Relaxed structures from a DFT study of the reaction La-O-H* + Sn(NMe2)4 → La-O-Sn(NMe2)3* + HNMe2 (next cycle's ligand exchange; following O-H* + LaCp3 → O-La(C5H5)2* + CpH and then O-La(C5H5)2* + H2O → O-La(C5H5)(OH)* + CpH and then O-La(C5H5)(OH)* + H2O → O-La(OH)2* + CpH; the grafted La is bonded to two O and two OH of the surface) on α-cristobalite SiO2(101) with 4.9 single silanols per nm²

They can include metastable forms, forms that only their symmetry keeps from distorting, and reference structures, such as a clean host or a free molecule. Many lattices were held, and may come from another functional. Learned potentials proposed many of the starting structures, and made any amorphous part.

A slab (8 C, 41 H, 1 La, 4 N, 66 O, 32 Si and 1 Sn atoms), relaxed in r2SCAN+rVV10 with the first 40 atoms held:
153
Lattice="12.8567 0 0 -2.0524 12.6918 0 0 0 27.5" pbc="T T F"
H 7.08 2.814 6
H 3.353 5.987 6
H -0.375 9.16 6
H 8.755 12.333 6
H 1.73 0.184 6.474
H 10.859 3.357 6.474
H 7.132 6.53 6.474
H 3.405 9.703 6.474
O 5.86 1.102 7.332
O 2.133 4.275 7.332
O 11.262 7.448 7.332
O 7.535 10.621 7.332
Si 6.589 2.542 7.355
Si 2.862 5.715 7.355
Si -0.866 8.888 7.355
Si 8.264 12.061 7.355
Si 2.254 0.294 7.843
O 9.266 0.518 7.774
Si 11.383 3.467 7.843
O 5.539 3.691 7.774
Si 7.656 6.64 7.843
O 1.812 6.864 7.774
Si 3.929 9.813 7.843
O 10.942 10.037 7.774
O 0 2.816 7.898
O 9.129 5.989 7.898
O 5.402 9.162 7.898
O 1.675 12.335 7.898
Si 5.232 0.017 8.345
O 2.383 1.84 8.29
Si 1.505 3.19 8.345
O 11.512 5.013 8.29
Si 10.634 6.363 8.345
O 7.785 8.186 8.29
Si 6.907 9.536 8.345
O 4.058 11.358 8.29
O 7.806 2.577 8.414
O 4.078 5.75 8.414
O 0.351 8.923 8.414
O 9.48 12.096 8.414
Si 9.111 1.724 8.846
Si 10.777 11.238 8.848
O 10.409 2.682 8.865
Si 5.377 4.892 8.853
O 6.68 5.849 8.865
Si 1.648 8.063 8.854
O 2.955 9.015 8.868
O -0.774 12.19 8.869
O 5.271 0.626 9.846
O 1.554 3.822 9.826
O 10.669 7.008 9.822
O 6.887 10.154 9.844
O 8.959 1.153 10.349
O 5.188 4.308 10.345
O 1.421 7.472 10.34
O 10.525 10.666 10.336
O 0.085 2.124 11.194
O 9.145 5.356 11.186
Si 9.973 6.747 11.245
O 1.729 11.647 11.22
Si 4.55 0.377 11.269
Si 0.879 3.542 11.256
O 5.432 8.529 11.323
Si 6.242 9.929 11.308
O 3.563 1.61 11.595
O -0.166 4.739 11.567
O 8.97 7.962 11.586
O 5.257 11.157 11.684
Si 9.409 1.41 11.881
Si 5.634 4.52 11.888
Si 1.894 7.671 11.876
Si 11.052 10.84 11.855
O -0.35 10.183 12.014
O 7.114 3.914 12.146
O 3.356 7.024 12.093
O 10.865 0.787 12.205
O 9.534 2.98 12.242
Si 8.653 4.329 12.344
O 5.756 6.089 12.257
O 2.013 9.224 12.275
O -1.684 12.401 12.267
Si 12.436 1.113 12.361
O 1.995 3.54 12.419
O 11.116 6.703 12.392
Si 4.882 7.442 12.401
O 7.421 9.919 12.419
Si 1.179 10.619 12.377
O 5.671 0.37 12.471
Si -0.404 5.849 12.719
O 8.3 0.691 12.803
Si 3.338 2.691 12.811
O 4.59 3.736 12.83
O 0.844 6.872 12.829
Si 8.752 9.063 12.753
O 10.009 10.077 12.838
Si 5.041 12.305 12.801
O -0.11 1.826 13.808
O 8.888 5.045 13.801
O 1.325 11.285 13.807
O 4.971 8.039 13.909
H 0.841 1.86 14.02
H 9.809 5.028 14.103
O -0.723 5.081 14.129
O 3.139 1.947 14.203
H -0.446 4.155 14.166
H 8.603 7.358 14.186
O 8.516 8.321 14.183
H 5.814 8.408 14.195
O 4.885 11.69 14.286
H -0.951 8.306 14.63
H -0.722 11.432 14.863
H 4.935 12.413 15.012
La 4.335 0.171 15.117
H 2.232 9.295 15.196
H 10.519 10.843 15.307
H -1.986 12.575 15.364
C -1.564 11.579 15.548
H 1.231 7.129 15.582
H 11.11 7.07 15.623
C 11.529 8.084 15.641
H 3.75 10.096 15.582
O 6.386 0.832 15.909
H 10.707 8.771 15.856
C 2.842 9.667 16.021
H 6.994 1.552 16.087
C 0.7 7.108 16.544
H 2.218 1.594 16.636
H 0.211 6.128 16.622
N -0.31 8.149 16.682
H 3.15 8.824 16.654
N 2.104 10.703 16.779
O 2.639 0.774 16.918
N -1.117 11.49 16.949
H 1.893 0.047 17.012
H 1.441 7.179 17.348
Sn 0.223 9.964 17.382
H 9.831 10.828 17.649
H 3.885 11.493 17.581
H 10.119 12.574 17.727
C 2.909 11.137 17.933
C 10.593 11.593 17.856
H 2.418 11.967 18.449
H 3.085 10.331 18.661
H 10.91 11.49 18.894
H -0.056 7.768 19.399
N 0.136 9.854 19.395
H 0.34 11.927 19.69
C 0.216 8.581 20.078
C 0.425 10.987 20.244
H 1.222 8.375 20.483
H 1.436 10.951 20.683
H -0.487 8.557 20.924
H -0.292 11.031 21.079

A slab (8 C, 41 H, 1 La, 4 N, 66 O, 32 Si and 1 Sn atoms), relaxed in r2SCAN+rVV10 with the first 40 atoms held:
153
Lattice="12.8567 0 0 -2.0524 12.6918 0 0 0 27.5" pbc="T T F"
H 7.08 2.814 6
H 3.353 5.987 6
H -0.375 9.16 6
H 8.755 12.333 6
H 1.73 0.184 6.474
H 10.859 3.357 6.474
H 7.132 6.53 6.474
H 3.405 9.703 6.474
O 5.86 1.102 7.332
O 2.133 4.275 7.332
O 11.262 7.448 7.332
O 7.535 10.621 7.332
Si 6.589 2.542 7.355
Si 2.862 5.715 7.355
Si -0.866 8.888 7.355
Si 8.264 12.061 7.355
Si 2.254 0.294 7.843
O 9.266 0.518 7.774
Si 11.383 3.467 7.843
O 5.539 3.691 7.774
Si 7.656 6.64 7.843
O 1.812 6.864 7.774
Si 3.929 9.813 7.843
O 10.942 10.037 7.774
O 0 2.816 7.898
O 9.129 5.989 7.898
O 5.402 9.162 7.898
O 1.675 12.335 7.898
Si 5.232 0.017 8.345
O 2.383 1.84 8.29
Si 1.505 3.19 8.345
O 11.512 5.013 8.29
Si 10.634 6.363 8.345
O 7.785 8.186 8.29
Si 6.907 9.536 8.345
O 4.058 11.358 8.29
O 7.806 2.577 8.414
O 4.078 5.75 8.414
O 0.351 8.923 8.414
O 9.48 12.096 8.414
Si 9.111 1.723 8.848
Si 10.777 11.239 8.845
O 10.408 2.682 8.864
Si 5.377 4.891 8.852
O 6.679 5.849 8.864
Si 1.648 8.064 8.855
O 2.955 9.015 8.866
O -0.775 12.19 8.868
O 5.267 0.616 9.848
O 1.553 3.826 9.822
O 10.672 7.013 9.819
O 6.89 10.158 9.843
O 5.186 4.3 10.34
O 1.423 7.48 10.344
O 10.525 10.657 10.328
O 8.962 1.155 10.352
O 0.086 2.137 11.206
O 9.151 5.355 11.174
Si 9.973 6.749 11.24
Si 4.554 0.39 11.281
Si 0.882 3.554 11.256
O 5.412 8.543 11.305
Si 6.233 9.938 11.303
O 1.721 11.665 11.262
O 3.573 1.635 11.58
O -0.164 4.754 11.557
O 8.964 7.96 11.58
O 5.261 11.172 11.68
Si 11.05 10.841 11.845
Si 9.41 1.412 11.886
Si 5.635 4.525 11.879
Si 1.892 7.684 11.881
O -0.355 10.182 12.018
O 7.117 3.924 12.136
O 3.352 7.033 12.103
O 10.869 0.794 12.21
O 9.533 2.984 12.243
O 5.758 6.1 12.224
O -1.684 12.403 12.249
Si 8.655 4.334 12.337
O 2.007 9.235 12.286
Si 12.442 1.117 12.366
O 2 3.562 12.414
O 11.114 6.711 12.39
Si 4.883 7.449 12.386
O 7.405 9.901 12.424
Si 1.168 10.628 12.408
O 5.68 0.389 12.473
Si -0.406 5.856 12.713
Si 8.748 9.061 12.746
O 8.306 0.692 12.81
Si 3.341 2.705 12.806
O 4.591 3.755 12.83
O 0.839 6.882 12.832
O 9.997 10.087 12.825
Si 5.038 12.311 12.809
O -0.099 1.801 13.824
O 8.893 5.063 13.787
O 5 8.034 13.896
O 1.282 11.269 13.853
H 0.849 1.836 14.049
H 9.812 5.029 14.095
O -0.728 5.084 14.121
O 3.135 1.953 14.187
H -0.424 4.167 14.172
H 8.599 7.358 14.179
O 8.547 8.324 14.185
H 5.83 8.45 14.155
O 4.887 11.672 14.281
H -1.048 8.206 14.665
H -0.742 11.387 14.733
H 2.226 9.16 15.015
H 4.892 12.376 15.035
La 4.269 0.193 15.196
H 10.57 10.636 15.2
H 3.782 9.908 15.34
H 10.75 12.402 15.265
C -1.594 11.447 15.414
H 1.16 6.973 15.574
H 11.076 6.967 15.698
C 11.479 7.987 15.693
C 2.896 9.477 15.815
H 10.656 8.66 15.94
O 6.374 0.729 15.979
H 7.014 1.388 16.251
H 3.218 8.6 16.394
C 0.665 6.997 16.555
H 0.157 6.033 16.687
N -0.319 8.067 16.692
N 2.245 10.507 16.654
N -1.116 11.374 16.815
H -0.458 12.232 16.97
O 2.817 0.419 17.069
H 1.434 7.082 17.33
Sn 0.367 9.867 17.288
H 2.59 1.305 17.366
H 4.091 11.151 17.409
H 9.959 10.558 17.618
H 10.039 12.332 17.592
C 3.113 10.845 17.796
C 10.615 11.418 17.767
H 2.694 11.687 18.349
H 3.267 10.002 18.487
H 10.991 11.403 18.79
N 0.198 9.89 19.297
H -0.228 7.84 19.391
H 0.641 11.936 19.503
C 0.127 8.646 20.038
C 0.614 11.02 20.101
H 1.099 8.351 20.467
H 1.612 10.882 20.55
H -0.582 8.743 20.873
H -0.095 11.175 20.929

A slab (8 C, 41 H, 1 La, 4 N, 66 O, 32 Si and 1 Sn atoms), relaxed in r2SCAN+rVV10 with the first 40 atoms held:
153
Lattice="12.8567 0 0 -2.0524 12.6918 0 0 0 27.5" pbc="T T F"
H 7.08 2.814 6
H 3.353 5.987 6
H -0.375 9.16 6
H 8.755 12.333 6
H 1.73 0.184 6.474
H 10.859 3.357 6.474
H 7.132 6.53 6.474
H 3.405 9.703 6.474
O 5.86 1.102 7.332
O 2.133 4.275 7.332
O 11.262 7.448 7.332
O 7.535 10.621 7.332
Si 6.589 2.542 7.355
Si 2.862 5.715 7.355
Si -0.866 8.888 7.355
Si 8.264 12.061 7.355
Si 2.254 0.294 7.843
O 9.266 0.518 7.774
Si 11.383 3.467 7.843
O 5.539 3.691 7.774
Si 7.656 6.64 7.843
O 1.812 6.864 7.774
Si 3.929 9.813 7.843
O 10.942 10.037 7.774
O 0 2.816 7.898
O 9.129 5.989 7.898
O 5.402 9.162 7.898
O 1.675 12.335 7.898
Si 5.232 0.017 8.345
O 2.383 1.84 8.29
Si 1.505 3.19 8.345
O 11.512 5.013 8.29
Si 10.634 6.363 8.345
O 7.785 8.186 8.29
Si 6.907 9.536 8.345
O 4.058 11.358 8.29
O 7.806 2.577 8.414
O 4.078 5.75 8.414
O 0.351 8.923 8.414
O 9.48 12.096 8.414
Si 9.112 1.724 8.846
Si 10.777 11.238 8.846
O 10.409 2.682 8.865
Si 5.377 4.892 8.853
O 6.679 5.849 8.865
Si 1.648 8.064 8.854
O 2.955 9.017 8.867
O -0.774 12.189 8.869
O 1.548 3.83 9.823
O 10.669 7.011 9.82
O 6.887 10.163 9.842
O 5.266 0.607 9.852
O 8.966 1.149 10.349
O 5.192 4.296 10.34
O 1.43 7.478 10.341
O 10.517 10.664 10.332
O 0.104 2.11 11.182
O 9.159 5.355 11.19
Si 9.984 6.747 11.248
Si 4.553 0.375 11.282
Si 0.88 3.539 11.256
O 5.445 8.529 11.312
Si 6.246 9.934 11.307
O 1.734 11.645 11.287
O 3.573 1.617 11.589
O -0.185 4.714 11.585
O 8.975 7.957 11.594
O 5.261 11.156 11.701
Si 11.059 10.836 11.844
Si 9.425 1.407 11.879
Si 5.645 4.512 11.881
Si 1.909 7.664 11.878
O -0.35 10.168 11.99
O 7.126 3.905 12.139
O 3.378 7.03 12.082
O 10.882 0.785 12.205
O 9.547 2.977 12.236
O 5.777 6.083 12.232
Si 8.663 4.324 12.344
O 2.003 9.211 12.306
O -1.673 12.393 12.265
Si 12.455 1.11 12.355
O 2.001 3.545 12.413
O 11.135 6.715 12.386
Si 4.905 7.436 12.389
O 7.428 9.922 12.416
Si 1.162 10.602 12.425
O 5.685 0.382 12.476
Si -0.399 5.843 12.724
O 8.323 0.684 12.807
Si 3.342 2.694 12.811
O 4.597 3.738 12.828
O 0.877 6.827 12.813
Si 8.754 9.065 12.751
O 10.01 10.083 12.833
Si 5.053 12.312 12.811
O -0.087 1.821 13.799
O 8.898 5.035 13.802
O 5.017 8.021 13.898
O 1.26 11.237 13.874
H 0.865 1.891 13.999
H 9.817 5.013 14.109
O -0.744 5.117 14.149
O 3.138 1.939 14.194
H 8.631 7.377 14.206
H 5.876 8.345 14.192
O 8.517 8.337 14.19
H -0.408 4.217 14.251
H -0.068 8.495 14.336
O 4.879 11.723 14.306
H -1.395 9.535 14.845
H 10.219 11.253 14.883
H 4.947 12.461 15.028
La 4.391 0.17 15.075
H 11.336 7.786 15.066
C -0.83 8.642 15.112
H 2.403 9.273 15.187
H -1.571 12.589 15.302
H 4.001 9.855 15.634
C 10.48 11.958 15.672
O 6.428 0.88 15.907
H 9.604 12.578 15.886
H 1.285 7.338 16
C 3.02 9.578 16.033
H 7.02 1.62 16.055
N -0.268 8.748 16.446
H 9.872 9.429 16.437
H 3.159 8.719 16.704
N 2.418 10.732 16.712
H 1.823 0.515 16.813
C 0.54 7.583 16.771
O 0.541 12.633 16.805
H -0.119 6.708 16.875
N 10.916 11.207 16.866
Sn 0.334 10.576 17.127
C 9.929 10.17 17.232
H 8.938 10.621 17.365
H 4.244 11.288 17.603
H 1.064 7.718 17.723
H -1.899 11.846 17.66
C 3.206 11.086 17.897
H 10.242 9.687 18.156
H 2.813 11.993 18.364
H 3.219 10.286 18.656
H -0.735 8.599 19.13
N -0.052 10.586 19.132
H 0.718 12.511 19.47
C -0.296 9.33 19.814
C 0.532 11.579 20.01
H 0.62 8.886 20.244
H 1.484 11.252 20.462
H -0.999 9.48 20.648
H -0.157 11.803 20.838

A slab (8 C, 41 H, 1 La, 4 N, 66 O, 32 Si and 1 Sn atoms), relaxed in r2SCAN+rVV10 with the first 40 atoms held:
153
Lattice="12.8567 0 0 -2.0524 12.6918 0 0 0 27.5" pbc="T T F"
H 7.08 2.814 6
H 3.353 5.987 6
H -0.375 9.16 6
H 8.755 12.333 6
H 1.73 0.184 6.474
H 10.859 3.357 6.474
H 7.132 6.53 6.474
H 3.405 9.703 6.474
O 5.86 1.102 7.332
O 2.133 4.275 7.332
O 11.262 7.448 7.332
O 7.535 10.621 7.332
Si 6.589 2.542 7.355
Si 2.862 5.715 7.355
Si -0.866 8.888 7.355
Si 8.264 12.061 7.355
Si 2.254 0.294 7.843
O 9.266 0.518 7.774
Si 11.383 3.467 7.843
O 5.539 3.691 7.774
Si 7.656 6.64 7.843
O 1.812 6.864 7.774
Si 3.929 9.813 7.843
O 10.942 10.037 7.774
O 0 2.816 7.898
O 9.129 5.989 7.898
O 5.402 9.162 7.898
O 1.675 12.335 7.898
Si 5.232 0.017 8.345
O 2.383 1.84 8.29
Si 1.505 3.19 8.345
O 11.512 5.013 8.29
Si 10.634 6.363 8.345
O 7.785 8.186 8.29
Si 6.907 9.536 8.345
O 4.058 11.358 8.29
O 7.806 2.577 8.414
O 4.078 5.75 8.414
O 0.351 8.923 8.414
O 9.48 12.096 8.414
Si 5.374 4.896 8.845
Si 9.107 1.724 8.851
O 10.41 2.675 8.865
O 6.682 5.844 8.866
Si 1.652 8.067 8.853
O 2.956 9.02 8.864
Si 10.78 11.236 8.858
O -0.775 12.194 8.863
O 5.294 0.613 9.84
O 1.515 3.823 9.831
O 10.647 6.953 9.847
O 6.936 10.188 9.82
O 5.128 4.343 10.339
O 8.91 1.178 10.359
O 1.462 7.502 10.351
O 10.589 10.654 10.354
Si 4.524 0.444 11.24
O 0.014 2.197 11.247
O 5.468 8.502 11.198
Si 6.25 9.917 11.244
Si 0.842 3.595 11.279
O 9.158 5.349 11.345
Si 9.99 6.737 11.302
O 1.635 11.762 11.283
O 3.62 1.751 11.461
O -0.143 4.832 11.615
O 8.991 7.982 11.585
O 5.195 11.109 11.564
Si 9.36 1.394 11.899
Si 5.606 4.55 11.864
Si 1.917 7.773 11.883
Si 11.053 10.876 11.895
O 7.054 3.872 12.074
O 3.384 7.137 12.146
O 10.822 0.777 12.17
O 2.049 9.339 12.229
O -0.347 10.26 12.176
O -1.711 12.454 12.237
O 5.76 6.11 12.271
O 5.673 0.407 12.428
Si 12.378 1.141 12.38
O 9.423 2.936 12.359
O 1.982 3.556 12.424
O 11.141 6.752 12.436
Si 4.932 7.494 12.357
O 7.387 9.934 12.394
Si 8.571 4.316 12.455
Si 1.193 10.707 12.468
Si 8.731 9.087 12.737
Si 4.994 12.25 12.678
O 8.293 0.556 12.793
Si 3.332 2.716 12.752
Si -0.348 5.944 12.784
O 0.862 7.013 12.839
O 9.97 10.117 12.842
O 4.558 3.808 12.85
O 5.164 8.228 13.807
O -0.255 1.8 13.856
O 8.668 5.023 13.896
O 1.494 11.333 13.898
O 3.215 1.836 14.066
H 0.67 1.85 14.14
H 6.09 8.258 14.096
O 8.389 8.323 14.142
H 4.658 10.579 14.135
O 4.705 11.547 14.141
H 6.036 2.979 14.18
O -0.433 5.245 14.243
H 8.719 7.414 14.211
H 12.108 4.336 14.273
H 8.176 4.642 14.719
O 6.205 2.261 14.803
La 4.702 0.419 15.048
H 8.494 1.178 15.252
H 5.665 5.281 15.28
H 1.541 10.74 15.492
H 3.959 3.86 15.56
H 6.932 6.467 15.608
H 6.491 12.185 15.775
C 6.435 5.57 16.001
C 8.393 0.523 16.119
N 7.424 4.496 16.163
H 2.554 3.16 16.349
O 1.833 11.024 16.403
C 3.586 3.492 16.515
H 8.998 5.817 16.598
N 7.06 0.676 16.719
H 9.2 0.751 16.834
Sn 6.504 2.699 16.89
H 5.942 5.858 16.944
H 2.102 10.243 16.893
N 4.411 2.379 17.001
C 8.502 4.946 17.047
H 9.254 4.159 17.159
H 3.558 4.326 17.235
H 5.02 11.437 17.523
C 4.892 12.476 17.865
H 8.153 5.235 18.048
H 2.889 1.41 18.092
C 3.858 1.9 18.27
H 3.909 12.557 18.334
H 5.647 12.652 18.646
H 4.527 1.188 18.752
H 8.687 1.881 18.896
N 6.858 2.916 18.933
H 3.678 2.713 18.989
H 5.268 4.276 19.141
C 8.142 2.6 19.514
H 8.792 3.485 19.639
C 6.19 3.977 19.65
H 6.811 4.885 19.768
H 8.022 2.149 20.514
H 5.91 3.653 20.667

A slab (8 C, 41 H, 1 La, 4 N, 66 O, 32 Si and 1 Sn atoms), relaxed in r2SCAN+rVV10 with the first 40 atoms held:
153
Lattice="12.8567 0 0 -2.0524 12.6918 0 0 0 27.5" pbc="T T F"
H 7.08 2.814 6
H 3.353 5.987 6
H -0.375 9.16 6
H 8.755 12.333 6
H 1.73 0.184 6.474
H 10.859 3.357 6.474
H 7.132 6.53 6.474
H 3.405 9.703 6.474
O 5.86 1.102 7.332
O 2.133 4.275 7.332
O 11.262 7.448 7.332
O 7.535 10.621 7.332
Si 6.589 2.542 7.355
Si 2.862 5.715 7.355
Si -0.866 8.888 7.355
Si 8.264 12.061 7.355
Si 2.254 0.294 7.843
O 9.266 0.518 7.774
Si 11.383 3.467 7.843
O 5.539 3.691 7.774
Si 7.656 6.64 7.843
O 1.812 6.864 7.774
Si 3.929 9.813 7.843
O 10.942 10.037 7.774
O 0 2.816 7.898
O 9.129 5.989 7.898
O 5.402 9.162 7.898
O 1.675 12.335 7.898
Si 5.232 0.017 8.345
O 2.383 1.84 8.29
Si 1.505 3.19 8.345
O 11.512 5.013 8.29
Si 10.634 6.363 8.345
O 7.785 8.186 8.29
Si 6.907 9.536 8.345
O 4.058 11.358 8.29
O 7.806 2.577 8.414
O 4.078 5.75 8.414
O 0.351 8.923 8.414
O 9.48 12.096 8.414
Si 5.375 4.895 8.844
Si 9.109 1.725 8.855
O 10.411 2.676 8.864
O 6.681 5.846 8.866
Si 1.652 8.066 8.853
O 2.954 9.023 8.865
Si 10.778 11.236 8.856
O -0.773 12.188 8.867
O 5.268 0.626 9.839
O 1.533 3.817 9.83
O 10.662 6.955 9.845
O 6.916 10.18 9.826
O 5.137 4.315 10.324
O 10.557 10.655 10.348
O 8.935 1.187 10.37
O 1.465 7.502 10.352
O 0.068 2.142 11.231
O 5.474 8.475 11.214
Si 4.538 0.424 11.258
Si 0.861 3.561 11.272
O 9.167 5.318 11.294
Si 9.996 6.709 11.293
Si 6.249 9.896 11.262
O 1.703 11.698 11.269
O 3.555 1.657 11.547
O -0.161 4.772 11.592
O 8.989 7.943 11.581
O 5.196 11.081 11.617
Si 9.386 1.389 11.915
Si 5.621 4.5 11.852
Si 1.923 7.708 11.892
Si 11.029 10.842 11.888
O 7.075 3.824 12.047
O 3.396 7.097 12.141
O -0.357 10.212 12.103
O 10.856 0.792 12.195
O 5.773 6.062 12.253
O 2.033 9.273 12.29
O -1.704 12.405 12.272
O 5.703 0.424 12.419
Si 12.421 1.12 12.391
O 9.433 2.929 12.393
O 1.986 3.557 12.427
Si 8.58 4.315 12.433
O 11.143 6.71 12.433
Si 4.95 7.446 12.363
O 7.404 9.907 12.394
Si 1.175 10.638 12.382
Si 8.73 9.036 12.745
Si 5.006 12.25 12.71
O 8.337 0.522 12.798
Si 3.32 2.7 12.796
O 4.576 3.745 12.811
Si -0.364 5.873 12.77
O 0.865 6.929 12.824
O 9.98 10.061 12.847
O 5.183 8.152 13.82
O 1.421 11.394 13.794
O -0.157 1.8 13.851
O 8.622 5.066 13.85
H 6.104 8.164 14.124
O 8.39 8.26 14.139
H 0.765 1.754 14.152
O 3.191 1.917 14.167
H 6.892 2.641 14.154
H -0.381 4.181 14.209
O -0.504 5.139 14.208
H 8.633 7.32 14.174
H 4.67 10.63 14.246
O 4.674 11.595 14.18
H 1.339 11.082 14.741
H 8.482 4.525 14.757
O 6.779 1.994 14.861
H 5.262 4.298 15.112
La 4.811 0.62 15.196
H 9.539 2.196 15.248
H 10.544 3.641 15.435
H 3.571 4.131 15.582
H 8.44 0.211 15.69
C 9.77 3.03 15.914
C 4.596 4.177 15.968
N 8.567 3.857 16.121
O 1.788 11.6 16.299
H 9.68 5.596 16.49
H 4.676 5.073 16.605
H 5.866 11.468 16.581
N 4.919 2.951 16.707
C 6.071 12.542 16.669
Sn 6.99 2.65 16.921
H 10.185 2.637 16.854
C 8.893 5.003 16.975
H 1.637 11.021 17.048
N 6.917 0.556 17.114
H 8.014 5.64 17.104
H 6.904 12.656 17.382
H 2.992 2.695 17.492
C 4.022 2.832 17.854
H 9.253 4.707 17.969
H 4.139 11.651 18.261
C 6.492 0.007 18.401
H 4.285 1.976 18.477
H 4.019 3.723 18.498
H 5.642 0.555 18.805
H 5.896 4.784 18.841
N 7.163 3.11 18.942
H 7.287 0.024 19.161
H 8.716 1.717 19.21
C 6.681 4.363 19.476
H 7.472 5.128 19.572
C 8.304 2.616 19.679
H 9.126 3.352 19.758
H 6.249 4.222 20.48
H 8.022 2.346 20.711

A slab (8 C, 41 H, 1 La, 4 N, 66 O, 32 Si and 1 Sn atoms), relaxed in r2SCAN+rVV10 with the first 40 atoms held:
153
Lattice="12.8567 0 0 -2.0524 12.6918 0 0 0 27.5" pbc="T T F"
H 7.08 2.814 6
H 3.353 5.987 6
H -0.375 9.16 6
H 8.755 12.333 6
H 1.73 0.184 6.474
H 10.859 3.357 6.474
H 7.132 6.53 6.474
H 3.405 9.703 6.474
O 5.86 1.102 7.332
O 2.133 4.275 7.332
O 11.262 7.448 7.332
O 7.535 10.621 7.332
Si 6.589 2.542 7.355
Si 2.862 5.715 7.355
Si -0.866 8.888 7.355
Si 8.264 12.061 7.355
Si 2.254 0.294 7.843
O 9.266 0.518 7.774
Si 11.383 3.467 7.843
O 5.539 3.691 7.774
Si 7.656 6.64 7.843
O 1.812 6.864 7.774
Si 3.929 9.813 7.843
O 10.942 10.037 7.774
O 0 2.816 7.898
O 9.129 5.989 7.898
O 5.402 9.162 7.898
O 1.675 12.335 7.898
Si 5.232 0.017 8.345
O 2.383 1.84 8.29
Si 1.505 3.19 8.345
O 11.512 5.013 8.29
Si 10.634 6.363 8.345
O 7.785 8.186 8.29
Si 6.907 9.536 8.345
O 4.058 11.358 8.29
O 7.806 2.577 8.414
O 4.078 5.75 8.414
O 0.351 8.923 8.414
O 9.48 12.096 8.414
Si 9.11 1.721 8.852
O 10.407 2.68 8.865
Si 5.378 4.894 8.858
O 6.681 5.849 8.863
Si 1.65 8.066 8.854
O 2.955 9.019 8.864
Si 10.778 11.236 8.854
O -0.776 12.191 8.865
O 5.284 0.618 9.841
O 1.511 3.834 9.822
O 10.645 7.013 9.821
O 6.907 10.19 9.821
O 1.453 7.489 10.35
O 10.55 10.646 10.338
O 8.949 1.147 10.357
O 5.192 4.351 10.37
Si 4.508 0.474 11.245
O 9.118 5.398 11.222
Si 9.94 6.796 11.249
O 5.403 8.564 11.239
O 0.004 2.216 11.252
Si 0.825 3.617 11.261
Si 6.214 9.964 11.252
O 1.631 11.783 11.295
O 3.596 1.783 11.447
O -0.177 4.852 11.563
O 8.935 8.022 11.563
O 5.195 11.188 11.575
Si 9.379 1.412 11.898
Si 5.61 4.587 11.918
Si 1.882 7.766 11.889
Si 11.028 10.874 11.872
O -0.373 10.244 12.112
O 9.461 2.985 12.238
O 7.081 3.988 12.219
O 3.346 7.146 12.187
O 2.008 9.333 12.218
O -1.718 12.451 12.199
O 10.832 0.818 12.255
O 5.726 6.159 12.289
O 5.651 0.469 12.441
Si 12.408 1.152 12.399
O 1.967 3.628 12.401
Si 8.637 4.365 12.382
O 11.082 6.793 12.395
Si 4.89 7.536 12.394
O 7.361 9.988 12.391
Si 1.154 10.705 12.446
Si 3.3 2.75 12.739
Si -0.427 5.956 12.723
Si 8.692 9.123 12.729
Si 4.978 12.322 12.697
O 8.27 0.649 12.809
O 0.814 6.987 12.832
O 9.952 10.127 12.834
O 4.545 3.818 12.862
O 8.928 5.055 13.833
O 5.126 8.261 13.844
O -0.099 1.785 13.862
O 1.398 11.306 13.891
O 3.097 1.864 14.035
H 0.85 1.758 14.081
H 9.85 5.021 14.132
O -0.759 5.206 14.135
O 8.332 8.37 14.131
H 6.043 8.243 14.162
H 4.731 10.663 14.197
O 4.687 11.63 14.161
H -0.348 4.345 14.285
H 8.684 7.48 14.261
H 5.431 3.204 14.878
La 4.534 0.385 15.093
O 5.733 2.426 15.36
H 7.048 4.422 15.535
H 1.533 10.59 15.467
H 7.947 1.533 15.72
H 5.846 5.662 15.984
H 6.208 12.498 15.965
H 3.322 3.616 16.135
C 6.707 5.066 16.343
H 1.883 2.624 16.368
O 1.823 10.873 16.372
C 7.928 0.728 16.457
H 7.521 5.776 16.554
C 2.814 2.959 16.844
H 2.213 10.119 16.822
N 6.569 0.561 16.991
H 8.657 0.96 17.25
N 3.663 1.813 17.183
H 4.736 11.207 17.411
N 6.415 4.302 17.537
H 2.107 0.451 17.602
Sn 5.682 2.399 17.566
H 2.542 3.543 17.737
C 4.509 12.145 17.942
C 2.951 0.938 18.115
H 3.535 12.047 18.425
H 3.609 0.158 18.502
H 5.339 5.838 18.555
C 6.193 5.151 18.689
H 5.259 12.253 18.738
H 7.08 5.772 18.882
H 2.533 1.478 18.975
H 7.767 1.615 19.545
N 5.709 2.046 19.611
H 6.007 4.551 19.58
H 3.792 2.832 19.978
C 7 1.945 20.253
C 4.701 2.548 20.515
H 7.346 2.903 20.684
H 6.977 1.213 21.078
H 5.034 3.438 21.081
H 4.417 1.788 21.264
